| Crystal | Symmetry | Method | Remark | Formation energy [eV per atom] |
|---|---|---|---|---|
| Sr4Ga2SiGeN2 | Pm, no. 6 | r2SCAN meta-GGA | - | -0.8 |
| Cs3RbGd4Se8 | R-3m, no. 166 | r2SCAN meta-GGA | - | -2.0 |
| C2SiGe5 | Pm | HSE06 hybrid DFT | doubtful: it includes the strain energy of another functional's geometry | 0.4 |
| LiRaFeF6 | P312, no. 149 | HSE06 hybrid DFT | - | -3.2 |
| Pd5Ag3 | Cmmm, no. 65 | HSE06 hybrid DFT | - | -0.1 |
| Ta2RuAl3 | P6_3/mmc, no. 194 | HSE06 hybrid DFT | doubtful: it includes the strain energy of another functional's geometry | -0.5 |
| Ta3MoRh2Co2 | Fmm2, no. 42 | DFT-LDA | doubtful: it includes the strain energy of another functional's geometry | -0.3 |
| V12Mo2SiGe | Fm-3, no. 202 | LAK | doubtful: it includes the strain energy of another functional's geometry | -0.2 |
| Ag4CuIn3 | P3m1, no. 156 | GGA-PBEsol | - | 0.1 |
| Mg4PdAl | I422 | GGA-PBEsol | - | -0.3 |
| Na5HCl2F2 | C2/m, no. 12 | SevenNet-0+D3(BJ) (machine-learned potential) | - | -1.9 |
| AuAg4 | R-3m | HSE06 hybrid DFT | doubtful: it includes the strain energy of another functional's geometry | 0.0 |
| MgHgTe2 | Pmn2_1, no. 31 | r2SCAN+rVV10+SOC | doubtful: it includes the strain energy of another functional's geometry | -0.6 |
| Ba2AuCu | Amm2, no. 38 | HSE06 hybrid DFT | doubtful: it includes the strain energy of another functional's geometry | -0.4 |
| NaMgSb | P4/nmm, no. 129 | GGA-PBEsol | - | -0.5 |
| SrIr2In2 | I4/mmm, no. 139 | r2SCAN+SOC | doubtful: it includes the strain energy of another functional's geometry | -0.4 |
| Ta2WMoO11 | R3m, no. 160 | HSE06 hybrid DFT | doubtful: it includes the strain energy of another functional's geometry | -2.4 |
| AgSeO3 | P-1, no. 2 | DFT-LDA | doubtful: it includes the strain energy of another functional's geometry | -0.6 |
| SrLaCo | Cmcm, no. 63 | HSE06 hybrid DFT | doubtful: it includes the strain energy of another functional's geometry | 0.3 |
| Sn2Si5C4Ge3 | Cm | HSE06 hybrid DFT | - | 0.4 |
| Zn4Sn3SiP8 | C2, no. 5 | WC | doubtful: it includes the strain energy of another functional's geometry | -0.2 |
| ScMnSi | Pnma | HSE06 hybrid DFT | - | -0.6 |
| WRuB4 | P-6m2, no. 187 | PET-MAD-S 1.6 (machine-learned potential) | - | -0.4 |
| Rh4Cu3Ag2 | Imm2, no. 44 | r2SCAN+rVV10 | doubtful: it includes the strain energy of another functional's geometry | 0.2 |